When Sb2STe2 in C2/m, #12 is calculated with LDA, the cell volume per atom is 28.5 Å³/atom.

When Zn5S2Se2Te in R3m is calculated with vdW-DF-C09, the cell volume per atom is 22.8 Å³/atom.

We ran r²SCAN on Ru4Al3In9 in P1 (+2.4% biaxial strain in the (001) plane) and found that its cell volume per atom is 21.6 Å³/atom.

When MgPtCu2 in P4/mmm is calculated with SCAN, the cell volume per atom is 13.2 Å³/atom.

We ran r²SCAN on CdSb2PbO6 in R3, #146 and found that its cell volume per atom is 16.6 Å³/atom.

When Sn2Cu5Ni in Amm2, #38 is calculated with r²SCAN, the cell volume per atom is 13.7 Å³/atom.

We ran PET-MAD-S 1.6 (machine-learned potential) on ordered Mg0.75Zn0.25O in P4/mmm, #123 ([100] axis strained uniaxially by -3%) and found that its cell volume per atom is 9.2 Å³/atom.

We ran LDA on Ir5Re in Cmmm, #65 (biaxially strained by +1.5% in the (001) plane) and found that its cell volume per atom is 14.1 Å³/atom.

When ZrNbNiSi3 in Amm2 is calculated with LDA, the cell volume per atom is 15.0 Å³/atom.

We ran LDA on Ti3Ta in I4/mmm, #139 and found that its cell volume per atom is 16.3 Å³/atom.

When MoTiSnS5Se in Cm, #8 is calculated with r²SCAN+rVV10, the cell volume per atom is 20.7 Å³/atom.

We ran GGA-PBEsol on MoSrF6 in R-3, #148 and found that its cell volume per atom is 20.5 Å³/atom.